Simulation summary

At the AM05 level, LT-TiPtGe shows an atomic volume of 17 Å³/atom.

According to hybrid DFT (HSE06), GaBr$_{2}$I (P6$_{3}$/mmc) ((11$\bar{2}$0) biaxial strain, ε = -1%) has a calculated electronic band gap of 1.8 eV.

According to PET-OMAD-S (machine-learned potential), MgHg$_{2}$ZnSe$_{4}$ (R3m) has a bulk modulus B$_{0}$ of 51 GPa.

At the DFT (r2SCAN) level, L12 Ni$_{3}$Co shows a heat of formation of 0.0 eV/atom.

At the TPSS level, ScGa$_{2}$Al$_{2}$N$_{5}$ (R3m) shows a calculated electronic band gap of 2.5 eV.

At the hybrid DFT (HSE06) level, Na3HF2 (P-3m1) shows an a of 3.312 Å, a lattice parameter c of 8.121 Å, a crystallographic density D$_{x}$ of 2.324 g/cm^3 and an average nearest-neighbor distance of 2.337 Å.

At the DFT (PBEsol) level, Ra$_{3}$SrS$_{4}$ (Cmmm) shows a heat of formation of -2.0 eV/atom.

At the hybrid DFT (HSE06) level, ThOsH$_{6}$ (R$\bar{3}$m) shows an atomic volume of 9 Å³/atom.

According to GLLB-SC, palmierite-type Ba$_{3}$Nb$_{2}$O$_{8}$ (R$\bar{3}$m) (biaxially strained by -2.4% in the (0001) plane, cell otherwise fixed) has a calculated electronic band gap of 7.7 eV.

According to evGW0@r2SCAN, PdTeO$_{3}$ (P2$_{1}$/m) ((001) biaxial strain, ε = -1%) has a calculated electronic band gap of 1.8 eV.

At the DFT (r2SCAN) level, K$_{2}$CdSnS$_{4}$ (I$\bar{4}$2m) shows a hole effective mass m$_{h}$* harmonically averaged over directions of 1.146 m_0.

According to vdW-DF3-opt2, HfSe$_{2}$ (P2$_{1}$/c) has an atomic volume of 23 Å³/atom.